First-principles data

CoN (F-43m), -4.5% uniaxial strain along [110] by PBEsol+DMFT → max. long-lived d moment (PM state) 0.274 μ_B, max. instantaneous d moment 1.633 μ_B, effective mass enhancement 1.443
CoPtSe4 (P2/m), [010] axis strained uniaxially by +3% by PBEsol+DMFT → max. long-lived d moment (PM state) 0.072 μ_B, max. instantaneous d moment 1.346 μ_B, effective mass enhancement 1.129